crystal & symmetry & case & method & remark & result \\
\hline
zinc-blende Si$_{0.5}$Ge$_{0.5}$ & - & pair made of an O interstitial and a H interstitial, an ordered alloy, charge +1, atom: O with 1 H at 0.98 Å, 1 Si at 1.73 Å and 1 Ge at 1.94 Å, part of the defect & PBEsol ΔSCF on r2SCAN geometries & such values missed their lab check; one k-point can split like atoms by about 0.3 eV & O 1s core-level binding energy shift relative to interstitial O in charge state 0 2.78 eV \\
gaseous Te(OH)2 & - & name: dihydroxotellurium & ωB97M-V without VV10//ωB97X-D3(BJ) & - & dipole moment 0.69 D \\
diamond (C) & - & pair made of a H interstitial and a C interstitial, charge 0, spin 1/2, about Cs symmetry, nucleus: C with 3 C at 1.32 to 1.42 Å, part of the defect and with the most spin & HSE & - & ¹³C Fermi contact term a 87.9 MHz; ¹³C anisotropic hyperfine parameter b (A∥ = a + 2b) 79.7 MHz; net spin within the atom's Voronoi cell 0.667 electrons; integrated s spin density inside the atomic PAW sphere 0.026 electrons; spin-up minus spin-down p occupation in the atom's PAW sphere 0.430 electrons \\
hydroxylated wurtzite ZnO(0001) with 5.6 nm⁻² bridging OH, dosed to an adsorbed HCl coverage of 5.5 nm⁻² & - & 1.08 nm^2 surface supercell & r2SCAN+rVV10 & a rebuilt layer, which a real surface needn't reach; the polar slab has an unscreened field & ΔE$_{vac}$ vs. the unmodified surface (referenced to the potential deep in the slab) 2.87 eV \\
gaseous Ir(allyl)(CO)2⁺ & - & doublet, cation of: (allyl)dicarbonyliridium & ωB97X-D3(BJ) & - & Hirshfeld partial charge on iridium 0.35 e; allyl Hirshfeld charge 0.29 e; Hirshfeld fragment charge of each CO ligand 0.18 e; net Hirshfeld spin population at the Ir site 0.97; Hirshfeld spin population on the allyl ligand 0.02; net spin population on each carbon monoxide ligand by Hirshfeld partitioning 0.01 \\
aqueous oxidation of the Si-Si bond of SiH-Si under the dimer of a nine-atom cage cut from Si(100) and capped with H (a cluster model of silicon) by peracetic acid & - & microsolvated by 3 additional waters, 1 mol/L etchant, concerted oxidation & r2SCAN-D4/SMD//B3LYP-D4 & this method missed its lab check & effective activation Gibbs energy at 25 °C (maximum rise above the lowest preceding minimum, reactants included) 71.7 kJ mol⁻¹; log₁₀(k$_{TST}$/s⁻¹) per bond (25 °C, [etchant] = 1 M) 0.2 \\
pristine ($\bar{1}$11) facet of monoclinic-phase HfO$_2$ & - & ordered monolayer of the alcohol C18H38O (R-OH → RO* + H*, R = octadecyl, H* on a surface anion), grafting density 2.29 molecules/nm², 1 per simulation cell & rev-vdW-DF2 & not checked against measurements & average reaction energy per adsorbate (uncoated surface and gas as reference, negative = favourable) -3.01 eV; reaction energy per unit area relative to the uncoated surface and gas-phase molecules (negative = favorable) -6.9 eV/nm² \\
a-InGaZnO$_4$ at a low density of 5.24 g/cm³ & - & O atom (bonded to 1 In and 3 Zn; 2.96 Å from the defect) at an O vacancy holding one H (charge +1; as H on metal; the missing O was bonded to 1 Ga and 2 Zn; nearest metals Ga at 1.9 Å, Zn at 2.1 Å, Zn at 2.2 Å, Zn at 3.0 Å and Ga at 3.0 Å) & LAK on r2SCAN geometries & such values missed their lab check; a learned potential made the glass; includes a lasting rearrangement of the glass & C_Q(¹⁷O) 1.84 MHz \\
Si substituting for Hf at the 180° domain wall on (110) in ferroelectric orthorhombic (Pca2_1) Hf$_{0.5}$Zr$_{0.5}$O$_2$ & - & with the tetragonal pattern reversed and the polar layers in register, cations ordered in planes that alternate along c, charge 0, defect at (0.5, 0.5, 0) of the non-polar parent's cell, one defect per 74 Å² of wall, wall moving with oxygen crossing the cation plane & r2SCAN+rVV10 & not checked against measurements; depends on the cell's width & pristine-wall migration barrier for the same area of wall 0.245 eV \\
HfAuGa & P$\bar{6}$m2 & after r2SCAN structural relaxation & r2SCAN+SOC + Boltzmann transport with a constant mean free path & not checked against measurements & transverse orbital magnetoresistance Δρ/ρ at Bλ = 100 T nm (averaged over three axes) 0.80 %; transverse orbital magnetoresistance Δρ/ρ at Bλ = 1000 T nm (averaged over three axes) 41 %; longitudinal orbital MR (three-axis average, field × mean free path = 100 T nm) 0.32 %; longitudinal orbital MR (three-axis average, field × mean free path = 1000 T nm) 12 % \\
bcc Ta Σ3[1$\bar{1}$0](11$\bar{1}$)/($\bar{1}$$\bar{1}$5) ATGB & - & - & RPBE & not checked against measurements & work of separation 4.54 J/m^2 \\
amorphous In-Zn-O with In:Zn = 5:1 & - & In atom (neighbours O at 2.09, 2.13, 2.18, 2.18 and 2.18 Å; H at 1.87 Å; nearest metal In at 3.13 Å; 1.87 Å from the defect) at an O vacancy holding one H (charge -1; as H on metal; the missing O was bonded to 3 In; nearest metals In at 1.9 Å, In at 2.0 Å, In at 2.4 Å, In at 2.7 Å and Zn at 4.0 Å) & r2SCAN ΔSCF & not checked against measurements; a learned potential made the glass; the structure isn't a minimum in HSE06; it may ionize in a larger cell; metals trap two of the electrons, and in HSE06 such forms are almost never as stable as charge +1; without the cell's charged background, about 0.2 eV higher per unit of positive charge & core-electron binding energy shift ΔCEBE of In 3d from the In mean in the defect-free film -0.62 eV \\
a free-standing (101) film of 6 cation layers cut from tetragonal (P42/nmc) Hf0.5Zr0.5O2 & - & indexed on a 3.6 × 3.6 × 5.2 Å cell, Hf and Zr in alternate planes, bare, doped with 1 Ge for Hf per 45 Å² cell, dopants in the outermost cation layer & PBEsol on r2SCAN+rVV10 geometries & not checked against measurements & dopant solution energy (source: rutile GeO$_2$, sink: monoclinic HfO$_2$) 0.097 eV per Ge; doping-induced change in the vacuum level difference (dopant-side surface minus opposite surface) -0.01 eV \\
gaseous Li(MeCp) & - & name: (methylcyclopentadienyl)lithium & ωB97X-D3(BJ) & - & shortest Li–C bond length (central atom to ligand) 2.078 Å; longest centre–ligand distance r$_{max}$(Li–C) 2.098 Å \\
SiO$_2$ (amorphous, surface OH: 4.1 nm⁻²) & - & band of the O-H stretch of hydrogen-bonded OH bonded to Si (the 2nd highest in wavenumber of 3 such; one mode per cell) at the reacting site after the step O-H* + SiMe2(NMe2)2 → O-SiMe(NMe2)2* + CH4, supercell cross-section 1.5 nm² & rev-vdW-DF2 & one small patch, and a learned potential made the glass; the product may have lower forms & d$_{avg}$ of the bonds involved in the stretching mode 0.997 Å \\
Si dangling bond (backed by two Ge and one O) with As in place of the Si near the interface of HfO2/SiO2 on Si0.75Ge0.25(001) strained to Si & - & 0.4 Å into the Si$_{0.75}$Ge$_{0.25}$ from interface 4, lower (001) face of Si$_{0.75}$Ge$_{0.25}$ against SiO$_2$ & HISS & one site in one model; not checked against measurements & passivation reaction energy (negative if exothermic) exchanging atoms with grey As and Si (Fermi level at mid-gap of Si0.75Ge0.25) -0.12 eV \\
amorphous Al$_2$O$_3$ with 7.2 OH per 100 Å² of surface & - & tricarbonyl(cycloheptatriene)molybdenum adsorbed on a full inhibitor layer of acetic acid (bound by AcOH + OH* → C2H3O2* + H2O; 5.4 per nm²), simulation cell cross-section 1.11 nm² & rev-vdW-DF2//r2SCAN+rVV10 & not checked against measurements; one patch of a glass that a learned potential made; the reference layer relaxed to a lower form; the slab has a lower form & molecular E$_{ads}$, negative for exothermic adsorption -0.59 eV \\
AlBrCl$_3$ adsorbed on the Al-terminated Al$_3$Ti(110) surface & - & - & r2SCAN+rVV10//rev-vdW-DF2 & the same calculation in rev-vdW-DF2 missed its lab check; some starts fell apart, so it may be short-lived & formation energy (reference phases: Al(s), HBr(g), HCl(g), H$_2$(g)) -6.04 eV \\
clean Ru(0001) surface & - & reaction HfCl4 → HfCl3* + Cl* at a full inhibitor layer of acetic acid (bound by AcOH → C2H3O2* + ½ H2; 7.6 per nm²), supercell area 1.57 nm², p$_{gas}$ = 10 Pa & transition-state theory on rev-vdW-DF2//r2SCAN+rVV10 & not checked against measurements; the inhibitors move aside, over an unknown barrier; with estimated vibrations & log10 of the rate constant from the adsorbed state in s⁻¹ at 250 °C -7.0 \\
amorphous In-Ga-Zn-O (In:Ga:Zn = 5:1:3) & - & In atom (bonded to 6 O; 3.79 Å from the defect) at an O vacancy (charge +2; the missing O was bonded to 3 In and 1 Zn; nearest metals In at 2.3 Å, In at 2.7 Å, Zn at 2.7 Å, In at 2.8 Å and In at 3.4 Å) & HSE06 on r2SCAN geometries & such values missed their lab check, which had only other elements; a learned potential made the glass; includes a lasting rearrangement of the glass; the sign means little, as η is near 1 & nuclear quadrupole interaction constant C_Q(¹¹⁵In) 78 MHz \\
gaseous AlCl2(OSiH3) & - & name: dichloro(siloxo)aluminium & binary-encounter-Bethe (BEB) theory on Hartree-Fock orbitals with an ωB97M-V threshold & not checked against measurements & maximum of the total ionization cross section σ$_{ion}$(E) for electron collisions 13.4 Å²; E(σ$_{max}$) for electron-impact ionization 72 eV \\
asymmetric 44.4° grain boundary (1 -11 5)/(-1 -1 1) (Σ21) in fcc Rh & - & - & PBEsol + Landauer transport & the same calculation in r2SCAN missed its lab check & Sharvin-corrected specific resistance 0.443 fΩ m²; mean probability of electron backscattering into the (1 $\bar{1}$1 5) grain for incidence from that grain 51.8 %; mean probability of electron backscattering into the ($\bar{1}$ $\bar{1}$ 1) grain for incidence from that grain 48.7 %; areal Landauer conductance 1.133 ×10¹⁵ S/m² \\
clean W(110) surface & - & reaction Hf(NEtMe)4 → C12H31HfN4* + H* (by C-H scission; Hf(NEtMe)4 = tetrakis(ethylmethylamido)hafnium) at a full inhibitor layer of butanethiol (bound by BuSH → C4H9* + S* + ½ H2; 2.7 per nm²), supercell area 1.48 nm², p$_{gas}$ = 10 Pa & transition-state theory on optB88-vdW//r2SCAN+rVV10 & not checked against measurements; a product has no bond to the surface, and might desorb; assumes that the H is carried off; its electronic state is in doubt; the inhibitors move aside, over an unknown barrier; with estimated vibrations & log10 of the net rate per site in s⁻¹ at 150 °C, ignoring competing reactions -2.2; log10 of the net rate per site in s⁻¹ at 250 °C, ignoring competing reactions -3.1; log10 of the net rate per site in s⁻¹ at 350 °C, ignoring competing reactions -3.8 \\
amorphous In-Ga-Zn-O (In:Ga:Zn = 3:1:2) & - & O atom (bonded to 1 In, 1 Ga and 2 Zn at 1.86 to 2.17 Å), melt-quench model no. 6, without defects & LAK on r2SCAN geometries & such values missed their lab check; a learned potential made the glass & C_Q(¹⁷O) -4.38 MHz \\